Calculated properties

Q: What does HSE give for the (100) facet of In4GaN5 (space group Imm2, orthorhombic) (6.9 Å slab)?
A: The mean NN distance is 2.016 Å, the distance between the top and bottom atomic planes of the slab is 5.414 Å and the shortest nearest-neighbor distance is 1.848 Å.

Q: What does GGA-PBEsol give for a (100) film of Ta3Mo (about 9 Å thick ({110} on the underlying cubic axes), with W for the outermost Mo)?
A: The mean NN distance is 2.710 Å, the thickness t measured between outermost atomic centres is 6.721 Å and the nearest-neighbour separation between a substitutional atom and the host film is 2.679 Å.